Relaxed structures from a DFT study of interstitial O near the interface of Al2O3 on Ga-terminated GaAs(001)

They can include metastable forms and reference structures, such as a clean host or a free molecule. Learned potentials proposed many of the starting structures, and made any amorphous part.

A periodic cell (Al56As48Ga56H2O96, charge +1, net moment 1 μB), relaxed in HSE06:
258
Lattice="11.3358 0 0 0 11.3358 0 -0.0466 0.1965 31.2178" pbc="T T T"
Ga 8.681 8.713 0.148
Ga 8.242 2.658 0.161
O 1.665 4.008 0.233
Ga 2.574 8.832 0.228
Ga 5.897 5.479 0.333
Ga 0.158 11.263 0.314
Ga 5.29 0.492 0.477
Ga 2.876 2.9 0.967
As 10.07 4.044 1.146
As 1.252 7.167 1.479
As 7.035 7.346 1.493
As 4.102 10.083 1.702
As 9.895 10.086 1.735
As 1.411 1.283 1.93
As 6.983 1.515 1.86
As 4.375 4.468 1.922
O 8.735 4.543 2.185
Ga 11.31 2.901 2.983
Ga 2.705 5.866 3.033
Ga 11.295 8.572 3.05
Ga 5.585 8.653 3.005
Ga 8.434 0.075 3.185
Ga 8.246 5.987 3.169
Ga 5.716 3.027 3.32
Ga 2.835 11.342 3.339
As 1.328 4.374 4.447
As 9.826 1.608 4.495
As 9.864 7.219 4.522
As 4.144 7.262 4.478
As 6.988 9.996 4.541
As 4.222 1.555 4.622
As 1.311 9.954 4.6
As 7.018 4.498 4.7
Ga 11.232 0.143 5.91
Ga 2.728 2.976 5.945
Ga 11.265 5.768 5.921
Ga 5.622 0.114 5.998
Ga 8.452 3.001 5.982
Ga 5.496 5.845 5.993
Ga 2.764 8.603 5.995
Ga 8.428 8.605 5.96
As 9.841 10.052 7.35
As 1.324 1.528 7.357
As 7.038 1.557 7.382
As 4.129 4.389 7.388
As 9.87 4.381 7.393
As 1.336 7.179 7.377
As 6.983 7.216 7.388
As 4.179 10.036 7.391
Ga 2.75 0.115 8.793
Ga 8.447 0.125 8.785
Ga 11.255 2.936 8.798
Ga 5.583 2.968 8.782
Ga 2.744 5.794 8.82
Ga 8.41 5.781 8.791
Ga 5.593 8.637 8.821
Ga 11.261 8.633 8.78
As 4.181 1.531 10.19
As 9.848 1.514 10.228
As 1.337 4.355 10.184
As 7.004 4.361 10.224
As 4.163 7.223 10.226
As 9.825 7.216 10.183
As 1.347 10.029 10.232
As 7.035 10.056 10.193
Ga 5.621 0.122 11.611
Ga 2.738 2.936 11.593
Ga 5.596 5.816 11.637
Ga 11.268 5.795 11.568
Ga 8.423 8.631 11.626
Ga 11.278 0.117 11.672
Ga 8.391 2.894 11.653
Ga 2.759 8.619 11.702
As 9.883 4.337 12.938
As 4.139 4.368 12.962
As 4.247 10.061 13.048
As 6.982 1.484 13.116
As 1.369 1.551 13.066
As 1.313 7.147 13.056
As 6.976 7.276 13.053
As 9.867 9.996 13.059
Ga 8.477 5.782 14.268
Ga 5.471 2.967 14.429
Ga 2.878 0.178 14.463
Ga 11.272 3.008 14.46
Ga 2.765 5.724 14.468
Ga 11.293 8.603 14.518
Ga 8.423 11.33 14.514
Ga 5.54 8.638 14.609
As 6.979 4.462 15.587
As 9.869 1.505 15.801
As 9.829 7.061 15.836
As 1.577 9.967 15.784
As 3.997 7.225 15.891
As 4.111 1.659 16.007
As 1.358 4.327 15.969
As 7.081 9.967 16.093
Ga 8.215 2.906 16.906
Ga 0.219 0.202 16.991
Ga 5.606 5.843 17.062
Ga 5.816 0.41 17.247
Ga 0.159 5.989 17.342
Ga 8.194 8.029 17.364
Ga 2.375 2.724 17.63
Ga 2.626 8.609 17.744
O 6.998 1.786 17.888
O 0.893 7.694 17.912
H 4.996 4.769 18.03
O 6.651 7.175 17.96
O 1.291 1.234 18.191
O 11.172 10.409 18.431
O 8.705 3.7 18.463
O 4.306 8.397 18.646
O 4.793 11.24 18.701
Al 11.087 8.706 18.822
O 11.252 5.082 18.926
O 9.415 8.01 18.863
O 2.829 3.886 19.01
O 2.329 9.982 19.223
Al 7.542 2.434 19.51
Al 5.804 7.615 19.56
Al 1.119 11.287 19.569
Al 10.027 3.876 19.688
Al 4.042 9.752 19.805
Al 5.207 0.791 20.128
O 6.381 3.778 20.076
Al 4.381 4.045 20.099
Al 1.377 4.755 20.136
O 4.913 6.048 20.22
O 6.919 0.756 20.317
O 9.136 2.3 20.304
O 0.342 3.169 20.344
O 1.884 6.597 20.288
O 7.335 6.904 20.401
O 6.068 9.31 20.431
Al 8.874 7.68 20.588
O -0.025 8.593 20.589
O 4.349 2.233 20.703
Al 7.225 5.193 20.813
O 10.901 11.27 20.776
O 9.038 4.911 20.861
O 1.857 0.884 20.997
Al 3.466 6.684 21.053
O 8.732 9.361 21.103
O 3.855 8.432 21.161
Al 7.33 10.497 21.202
O 4.276 11.018 21.189
Al 9.741 1.119 21.349
O 3.078 4.653 21.284
Al 0.572 7.07 21.411
O 0.3 5.292 21.641
Al 10.393 9.793 21.594
Al 0.899 2.207 21.663
Al 3.381 1.189 21.835
O 9.888 7.132 22.045
O 8.572 0.228 22.215
Al 5.033 9.256 22.262
Al 9.989 5.259 22.391
O 6.753 5.197 22.526
O 10.77 1.843 22.608
O 2.174 2.724 22.811
O 6.477 10.317 22.837
O 3.552 6.549 22.919
Al 2.99 4.471 23.039
O 1.059 7.676 23.013
O 6.048 7.86 23.042
O 6.68 2.105 23.261
O 9.024 3.85 23.311
Al 5.392 6.175 23.34
O 10.751 9.668 23.322
O 3.993 0.846 23.463
Al 7.233 3.789 23.511
O 4.634 4.37 23.628
O 3.734 9.393 23.6
Al 7.666 0.328 23.747
Al 10.659 7.611 23.823
Al 2.65 7.916 23.799
Al 9.844 2.45 23.992
O 10.645 5.816 24.012
Al 7.148 8.839 24.1
O 1.499 0.662 24.261
Al 5.347 1.609 24.277
Al 0.393 10.641 24.46
Al 3.091 10.881 24.451
Al 1.545 2.546 24.603
O 2.034 4.42 24.555
O 8.251 10.173 24.565
O 8.782 7.796 24.677
O 8.773 1.372 24.815
O 11.168 3.07 24.942
O 1.775 9.662 25
O 5.298 6.276 25.091
O 6.43 0.48 25.2
O 6.82 4.211 25.155
Al 5.014 4.445 25.419
Al 10.889 4.791 25.379
O 4.69 2.636 25.519
O 2.331 7.168 25.468
Al 9.491 9.365 25.493
O 11.028 8.152 25.565
O 6.122 8.936 25.63
O 10.626 10.751 25.81
O 3.998 11.374 25.929
Al 2.259 5.445 26.005
Al 1.339 8.447 26.226
O 9.411 5.121 26.31
Al 7.806 1.123 26.392
O 2.038 2.271 26.358
Al 5.864 7.315 26.355
Al 5.655 10.507 26.367
Al 8.975 7.079 26.492
Al 3.715 1.707 26.593
Al 7.623 4.553 26.706
O 3.759 4.856 26.661
O 0.639 5.219 26.72
O 7.354 6.486 26.814
O 7.935 2.759 26.998
O 8.889 8.891 27.086
Al 10.552 11.059 27.535
O 4.628 7.212 27.608
O 6.695 11.464 27.592
O 9.093 0.661 27.747
O 2.093 8.998 27.747
Al 0.875 2.268 27.755
O 6.071 4.508 27.801
O 4.831 9.821 27.844
O 0.708 0.528 28.011
O 10.694 3.136 27.965
O 9.952 6.896 27.99
Al 10.428 5.155 28.062
O 4.359 1.647 28.207
Al 4.545 5.514 28.282
Al 9.033 2.616 28.37
Al 3.749 8.522 28.39
O 11.017 9.678 28.501
O 8.654 4.479 28.699
Al 9.663 8.53 28.746
Al 4.823 11.289 28.772
Al 1.429 10.335 28.909
O 1.873 2.813 29.095
O 3.118 5.302 29.197
Al 7.687 11.423 29.179
Al 6.998 4.843 29.276
O 3.025 11.277 29.294
Al 3.149 1.705 29.519
O 0.154 5.354 29.529
O 5.757 6.022 29.743
O 8.43 9.826 29.695
O 8.278 1.788 29.795
Al 1.736 4.538 29.781
O 3.501 8.475 30.065
O 6.01 11.429 30.075
H 10.812 1.005 30.417
O 9.788 7.721 30.461
O 1.171 10.138 30.696
O 7.016 4.222 30.916
O 3.95 1.974 31.039
Ga 10.896 6.275 31.074

A periodic cell (Al112As96Ga112H4O191), relaxed in HSE06:
515
Lattice="11.3358 11.3358 0 -11.3358 11.3358 0 -0.0466 0.1965 31.2178" pbc="T T T"
Ga -2.667 8.689 0.147
O 1.751 4.092 0.237
Ga 8.676 8.715 0.156
Ga -8.764 8.841 0.231
Ga 2.569 8.815 0.224
Ga -3.091 13.996 0.163
O 1.65 15.339 0.225
Ga 0.142 11.242 0.317
Ga -11.191 11.275 0.319
Ga 8.163 14.085 0.252
Ga -5.442 16.805 0.345
Ga 5.807 16.849 0.31
Ga -6.045 11.826 0.483
Ga 5.262 11.807 0.481
Ga 2.888 2.92 0.97
Ga 2.851 14.223 0.965
As -1.266 15.376 1.149
As -1.522 4.297 1.383
As 1.256 7.154 1.473
As -4.269 7.271 1.488
As 7.042 7.335 1.489
As 1.25 18.504 1.472
As -7.23 10.078 1.701
As -1.449 10.055 1.734
As 4.093 10.058 1.701
As 9.896 10.078 1.737
As 4.396 4.457 1.95
As 1.396 12.606 1.927
As -9.976 12.689 1.916
As -4.346 12.848 1.859
As 6.955 12.808 1.87
As 4.348 15.786 1.924
O -2.62 15.843 2.185
Ga -2.874 5.746 2.919
Ga -0.11 2.977 2.987
Ga 2.706 5.857 3.032
Ga -5.727 8.621 2.998
Ga 5.585 8.636 3.01
Ga -0.032 14.224 2.996
Ga 2.69 17.193 3.032
Ga -0.04 8.538 3.054
Ga -0.04 19.897 3.054
Ga -2.897 11.398 3.177
Ga 8.441 11.393 3.196
Ga -3.088 17.297 3.172
Ga 2.82 11.32 3.331
Ga -8.535 11.37 3.307
Ga -5.606 14.346 3.338
Ga 5.681 14.316 3.315
As 1.332 4.363 4.445
As -1.489 7.131 4.447
As 1.326 15.698 4.448
As -1.492 1.574 4.503
As -7.176 7.24 4.456
As 4.144 7.25 4.48
As -4.338 9.976 4.527
As 6.991 9.977 4.541
As -1.513 12.927 4.498
As -1.468 18.534 4.514
As -4.213 4.439 4.56
As 1.306 9.933 4.598
As -7.115 12.872 4.612
As 4.205 12.86 4.626
As 1.33 21.277 4.584
As -4.312 15.824 4.714
Ga -0.083 0.112 5.914
Ga 2.731 2.958 5.939
Ga -5.749 5.814 5.893
Ga -0.066 5.759 5.908
Ga -2.896 8.549 5.908
Ga -0.1 11.463 5.908
Ga 2.731 14.3 5.946
Ga -0.069 17.09 5.925
Ga -2.869 2.961 5.973
Ga 5.495 5.833 5.998
Ga -8.551 8.587 5.981
Ga 2.765 8.591 5.997
Ga 8.431 8.583 5.959
Ga -5.711 11.428 5.986
Ga 5.625 11.431 6
Ga -2.879 14.322 5.99
As -1.495 10.013 7.32
As 9.848 10.03 7.346
As 4.188 15.717 7.327
As 1.333 1.511 7.355
As -1.46 4.361 7.377
As 4.127 4.372 7.386
As -4.333 7.184 7.359
As 1.335 7.166 7.373
As 6.986 7.202 7.391
As -7.147 10.018 7.385
As 4.181 10.022 7.393
As -4.299 12.873 7.375
As 1.328 12.851 7.354
As 7.041 12.876 7.378
As -1.459 15.703 7.397
As 1.351 18.503 7.363
Ga -0.078 2.922 8.789
Ga -2.913 5.758 8.778
Ga 2.743 5.779 8.813
Ga -5.729 8.608 8.796
Ga -0.074 8.62 8.772
Ga 5.597 8.624 8.82
Ga -8.576 11.434 8.788
Ga -2.884 11.43 8.761
Ga 2.755 11.44 8.791
Ga 8.456 11.444 8.778
Ga -5.752 14.286 8.775
Ga -0.072 14.259 8.796
Ga 5.589 14.291 8.77
Ga -2.921 17.102 8.789
Ga 2.785 17.112 8.775
Ga -0.063 19.95 8.774
As 1.337 4.341 10.182
As -1.507 7.2 10.179
As 4.164 7.209 10.221
As -4.296 10.033 10.18
As 1.349 10.017 10.227
As 7.04 10.045 10.192
As -1.486 12.828 10.212
As 9.853 12.836 10.223
As -7.151 12.851 10.192
As 4.187 12.857 10.187
As -4.331 15.683 10.219
As 1.365 15.684 10.159
As 7.009 15.684 10.217
As -1.502 18.537 10.181
As 4.175 18.541 10.211
As 1.354 21.351 10.227
Ga -0.048 17.115 11.548
Ga 2.74 2.923 11.584
Ga -5.732 5.803 11.622
Ga -0.065 5.781 11.562
Ga 5.598 5.804 11.623
Ga -2.91 8.615 11.616
Ga 8.429 8.619 11.618
Ga -5.707 11.436 11.598
Ga 5.628 11.447 11.604
Ga -2.939 14.212 11.629
Ga 8.396 14.217 11.637
Ga 2.745 14.263 11.581
Ga 2.762 8.607 11.687
Ga -0.056 11.442 11.657
Ga 11.283 11.441 11.658
Ga 2.769 19.938 11.681
As -1.455 4.326 12.938
As -1.446 15.66 12.923
As 4.138 4.359 12.959
As 6.978 7.266 13.049
As -7.087 10.045 13.043
As 4.247 10.05 13.044
As 4.142 15.697 12.959
As 1.37 1.539 13.064
As 1.317 7.137 13.054
As -4.359 7.265 13.053
As -1.465 9.985 13.054
As 9.873 9.987 13.057
As -4.35 12.808 13.106
As 6.986 12.813 13.113
As 1.371 12.877 13.059
As 1.322 18.472 13.05
Ga -2.853 17.105 14.246
Ga -2.86 5.771 14.258
Ga -0.068 2.993 14.447
Ga -8.458 11.5 14.446
Ga 2.876 11.503 14.446
Ga -5.858 14.295 14.407
Ga -0.067 14.329 14.441
Ga 5.476 14.298 14.413
Ga 2.77 5.715 14.455
Ga -0.036 8.596 14.501
Ga -2.907 11.325 14.496
Ga 8.431 11.327 14.498
Ga 2.771 17.051 14.454
Ga -0.032 19.931 14.499
Ga -5.795 8.625 14.597
Ga 5.542 8.628 14.593
As -4.359 4.454 15.592
As -4.354 15.789 15.581
As -1.5 7.054 15.833
As -9.757 9.961 15.788
As 1.578 9.961 15.785
As -1.47 12.834 15.802
As 9.866 12.835 15.807
As -1.5 18.39 15.828
As 3.998 7.217 15.894
As 3.994 18.553 15.897
As 1.357 4.318 15.962
As -7.227 12.991 15.997
As 4.107 12.992 15.999
As 1.355 15.655 15.959
As -4.253 9.961 16.085
As 7.084 9.962 16.085
Ga -3.125 14.233 16.894
Ga 8.211 14.233 16.899
Ga 5.612 5.837 17.045
Ga -11.114 11.532 16.979
Ga 0.219 11.53 16.975
Ga -5.729 5.838 17.05
Ga -5.526 11.739 17.227
Ga 5.81 11.74 17.228
Ga 0.159 5.979 17.332
Ga -3.137 8.029 17.348
Ga 0.158 17.319 17.328
Ga -3.136 19.365 17.346
Ga 2.377 2.723 17.611
Ga 2.373 14.059 17.61
Ga 2.642 8.588 17.698
Ga 2.639 19.925 17.7
O 0.902 7.681 17.911
O -4.346 13.117 17.892
O 6.989 13.117 17.897
O 0.898 19.021 17.913
O -4.678 7.171 17.959
O 6.66 7.169 17.957
H -6.322 16.106 18.041
H 5.006 16.108 18.049
O -10.045 12.572 18.19
O 1.288 12.57 18.187
O -0.166 10.407 18.43
O -0.167 21.75 18.436
O -2.632 3.687 18.467
O -2.634 15.025 18.461
O -7.029 8.39 18.655
O 4.312 8.391 18.652
O -6.54 11.224 18.696
O 4.799 11.223 18.696
Al -0.237 8.702 18.811
Al -0.238 20.044 18.813
O -0.084 5.078 18.927
O -1.912 8.009 18.86
O -0.087 16.418 18.922
O -1.915 19.355 18.861
O 2.824 3.881 19.01
O 2.82 15.22 19.007
O -9.014 9.983 19.22
O 2.324 9.98 19.216
Al -5.523 7.617 19.548
Al 5.812 7.618 19.547
Al -3.791 13.773 19.5
Al 7.545 13.773 19.506
Al -10.215 11.291 19.556
Al 1.122 11.287 19.551
Al -1.311 3.874 19.688
Al -1.312 15.212 19.682
Al -7.313 9.747 19.796
Al 4.025 9.747 19.795
Al 1.379 4.748 20.128
Al -6.121 12.118 20.111
Al 5.214 12.118 20.112
O -4.954 15.114 20.079
O 6.383 15.115 20.083
Al -6.953 15.377 20.085
Al 4.382 15.379 20.08
Al 1.376 16.089 20.122
O 4.926 6.054 20.229
O 4.925 17.393 20.229
O -2.205 2.306 20.32
O 1.888 6.589 20.288
O -4.412 12.084 20.319
O 6.923 12.088 20.326
O -2.204 13.639 20.312
O 0.338 14.507 20.345
O 1.886 17.929 20.287
O 0.338 3.167 20.353
O -3.993 6.907 20.402
O -5.267 9.301 20.448
O -3.993 18.247 20.4
O 6.071 9.304 20.452
Al -2.453 7.682 20.579
O -0.022 8.588 20.585
Al -2.457 19.029 20.579
O -0.022 19.931 20.587
O -6.981 13.56 20.69
O 4.353 13.562 20.687
Al -4.112 5.198 20.812
O -0.433 11.272 20.775
O 10.902 11.28 20.783
Al -4.113 16.536 20.805
O -2.297 4.913 20.865
O -2.299 16.249 20.859
Al 3.471 6.686 21.046
O -9.477 12.22 21.002
O 1.858 12.219 20.993
Al 3.47 18.024 21.044
O -2.599 9.362 21.104
O 8.738 9.371 21.111
O -7.502 8.44 21.17
O 3.839 8.437 21.165
Al -4.003 10.494 21.202
Al 7.333 10.502 21.211
O -7.053 11.014 21.186
O 4.28 11.015 21.184
O 3.089 4.65 21.282
Al -1.596 12.453 21.347
O 3.089 15.988 21.277
Al 0.578 7.068 21.407
Al 9.74 12.459 21.359
Al 0.575 18.408 21.406
O 0.303 5.292 21.647
Al -0.935 9.792 21.585
O 0.301 16.631 21.641
Al -0.932 21.134 21.592
Al 0.899 2.205 21.67
Al 0.899 13.54 21.657
Al -7.945 12.517 21.819
Al 3.388 12.519 21.818
O -1.446 7.135 22.049
O -1.449 18.476 22.044
Al -6.307 9.265 22.248
Al 5.033 9.261 22.245
O -2.764 11.566 22.219
O 8.57 11.576 22.233
Al -1.346 5.262 22.391
Al -1.348 16.602 22.383
O -4.581 5.202 22.53
O -4.58 16.538 22.523
O -0.567 1.845 22.623
O -0.565 13.178 22.608
O 2.164 2.737 22.819
O -4.858 10.32 22.841
O 6.477 10.322 22.849
O 2.168 14.066 22.808
O 3.552 6.549 22.917
O 3.55 17.885 22.916
Al 2.988 4.475 23.037
O 1.06 7.676 23.012
O -5.296 7.867 23.044
O 6.046 7.867 23.04
Al 2.989 15.808 23.029
O 1.056 19.02 23.011
O -2.315 3.854 23.317
Al -5.946 6.181 23.334
Al 5.394 6.181 23.331
O -0.585 9.67 23.318
O -4.658 13.446 23.261
O 6.679 13.444 23.271
O -2.311 15.191 23.31
O -0.584 21.018 23.326
O -7.347 12.189 23.458
O 3.992 12.187 23.456
Al -4.103 15.13 23.506
Al 7.231 15.13 23.513
O -7.607 9.404 23.602
O 3.735 9.398 23.597
O -6.702 15.707 23.626
O 4.632 15.708 23.628
Al -3.673 11.67 23.745
Al -0.676 7.614 23.818
Al 2.654 7.917 23.793
Al 7.665 11.679 23.762
Al -0.682 18.957 23.819
Al 2.652 19.256 23.785
Al -1.494 2.457 24.002
O -0.698 5.82 24.021
Al -1.494 13.788 23.986
O -0.696 17.162 24.011
Al -4.197 8.852 24.096
Al 7.14 8.86 24.091
O -9.843 12.015 24.274
O 1.497 12.002 24.259
Al 5.34 12.95 24.278
Al -5.993 12.953 24.273
Al 3.09 10.885 24.445
Al 0.391 10.645 24.456
Al -8.252 10.893 24.451
O 2.03 15.764 24.546
Al 0.383 21.996 24.472
Al 1.54 2.564 24.609
O 2.033 4.431 24.56
O -3.089 10.181 24.57
O 8.248 10.186 24.574
Al 1.54 13.889 24.595
O -2.561 7.803 24.682
O -2.555 19.144 24.68
O -2.566 12.714 24.814
O 8.765 12.727 24.842
O -0.172 14.411 24.94
O -0.174 3.081 24.957
O 1.774 9.669 24.998
O 1.768 21.02 25.007
O -6.036 6.278 25.088
O 5.305 6.282 25.083
O -4.911 11.823 25.198
O 6.427 11.83 25.213
O 6.817 15.545 25.161
O -4.513 15.552 25.151
Al -0.458 4.801 25.393
Al -6.318 15.787 25.412
Al 5.009 15.787 25.416
Al -0.454 16.132 25.374
O 2.33 7.172 25.468
Al -1.847 9.37 25.492
O -6.648 13.977 25.519
O 4.682 13.978 25.519
O 2.326 18.516 25.46
Al -1.849 20.712 25.499
O -0.308 8.159 25.561
O -5.221 8.947 25.629
O 6.122 8.947 25.627
O -0.311 19.503 25.564
O -0.711 10.755 25.807
O -0.722 22.106 25.825
O -7.344 11.388 25.931
O 3.995 11.382 25.925
Al 2.254 5.451 26.016
Al 2.249 16.792 25.993
Al 1.339 8.452 26.222
Al 1.337 19.796 26.22
O -1.938 5.126 26.325
Al -5.481 7.326 26.349
Al 5.867 7.324 26.345
O -1.928 16.462 26.31
O 2.031 2.29 26.371
Al -5.687 10.519 26.367
Al 5.655 10.516 26.369
Al -3.531 12.461 26.389
Al 7.794 12.483 26.418
O 2.03 13.614 26.353
Al -2.368 7.091 26.496
Al -2.364 18.425 26.49
O 3.765 4.862 26.645
Al 3.706 13.048 26.591
Al -7.628 13.057 26.596
Al -3.724 4.566 26.712
O 0.632 5.225 26.732
Al -3.715 15.894 26.707
O 3.747 16.203 26.651
O 0.633 16.562 26.713
O -3.991 6.5 26.82
O -3.982 17.829 26.812
O -3.407 14.097 26.995
O 7.924 14.113 27.039
O -2.445 8.9 27.089
O -2.454 20.237 27.092
Al -0.786 11.061 27.533
O -6.73 7.227 27.589
O 4.638 7.226 27.6
Al 10.536 11.081 27.553
O -4.642 11.47 27.589
O 6.685 11.486 27.61
O 2.094 9.006 27.741
O -2.243 12.001 27.743
O 2.082 20.348 27.746
Al 0.865 2.292 27.769
O -6.513 9.834 27.844
O 4.833 9.831 27.841
O 9.076 12.016 27.798
Al 0.867 13.609 27.75
O -5.276 15.851 27.789
O 6.052 15.861 27.794
O -0.658 3.155 27.986
O -1.384 6.906 27.988
O -10.641 11.886 28.022
O 0.705 11.869 28.007
O -0.649 14.479 27.964
O -1.386 18.241 27.985
Al -0.925 5.166 28.087
Al -0.919 16.498 28.059
O -6.987 12.997 28.213
O 4.354 12.997 28.204
Al 4.525 5.528 28.268
Al 4.52 16.866 28.266
Al -2.318 2.651 28.422
Al -7.598 8.537 28.385
Al 3.75 8.53 28.384
Al -2.31 13.955 28.368
O -0.318 9.682 28.501
O -0.329 21.03 28.508
O -2.703 4.51 28.733
O -2.7 15.821 28.688
Al -1.671 8.535 28.755
Al -6.523 11.301 28.776
Al 4.836 11.305 28.765
Al -1.679 19.875 28.75
Al -9.918 10.348 28.915
Al 1.432 10.339 28.908
O 1.865 2.834 29.111
O 3.039 5.378 29.101
O 1.866 14.152 29.089
Al -3.653 11.423 29.18
Al 7.695 11.456 29.211
O 3.1 16.647 29.188
Al -4.372 4.868 29.277
O -8.321 11.288 29.29
O 3.028 11.282 29.28
Al -4.361 16.17 29.272
Al 3.142 13.041 29.515
Al -8.199 13.05 29.528
O 0.139 16.693 29.527
O 0.105 5.338 29.574
O 5.708 5.987 29.749
O -5.617 6.056 29.719
O -2.911 9.824 29.694
O 8.425 9.845 29.708
Al 1.723 4.575 29.781
O -3.063 13.126 29.791
Al 1.722 15.876 29.776
O 8.294 13.184 29.873
O -7.844 8.481 30.059
O 3.51 8.484 30.059
O -5.329 11.433 30.072
O 6.011 11.449 30.079
H -0.553 0.987 30.407
H -0.54 12.317 30.415
O -1.548 7.716 30.461
O -1.557 19.062 30.455
O 1.177 10.136 30.69
O 1.17 21.488 30.701
O -4.317 15.559 30.913
O 6.912 15.569 30.91
O -7.387 13.31 31.043
O 3.935 13.302 31.039
Ga -0.471 6.253 31.128
Ga -0.451 17.614 31.079
